Computed values

We ran r²SCAN+rVV10 on MoO2Cl2 adsorbed on a full inhibitor layer of aniline (bound by aniline + OH* → C6H6N* + H2O; 3.6 per nm²), less one molecule per cell, on wurtzite CoO(0001) with 5.7 bridging OH per nm² (a model of native cobalt oxide) (1.40 nm² periodic slab model) and found that its nearest-neighbor distance from the molecule's O to surface Co is 2.03 Å, its nearest-neighbor distance from the molecule's Mo to surface O is 2.03 Å, its z-position of the precursor Mo relative to the top heavy atom of the undisturbed layer is -2.4 Å and its net Bader charge of the adsorbed molecule is -0.39 e.